Computed values

time-dependent LDA predicts that LiHBrCl (Pmn21) has an energy of the dominant peak in the electron energy-loss spectrum from time-dependent DFT of 19.1 eV. time-dependent LDA gives orthorhombic B4GdRu6Th (Pmmm, orthorhombic) an energy of the dominant peak in the electron energy-loss spectrum from time-dependent DFT of 29.8 eV. time-dependent LDA predicts that TlBa4S5 (I4/m) has an energy of the dominant peak in the electron energy-loss spectrum from time-dependent DFT of 23.9 eV. time-dependent LDA predicts that tetragonal AlSi5TcW2 (I4mm, tetragonal) has an energy of the dominant peak in the electron energy-loss spectrum from time-dependent DFT of 21.7 eV. time-dependent LDA gives Ra2Rh5B4 (Fmmm) an energy of the dominant peak in the electron energy-loss spectrum from time-dependent DFT of 25.8 eV. time-dependent LDA predicts that orthorhombic Br2Mg (Pnma, orthorhombic) has an energy of the dominant peak in the electron energy-loss spectrum from time-dependent DFT of 18.2 eV. time-dependent LDA predicts that Re3B4C (P-6m2) has an energy of the dominant peak in the electron energy-loss spectrum from time-dependent DFT of 28.4 eV. time-dependent LDA gives orthorhombic AlB4MoTc3 (Pmm2, orthorhombic) an energy of the dominant peak in the electron energy-loss spectrum from time-dependent DFT of 25.9 eV.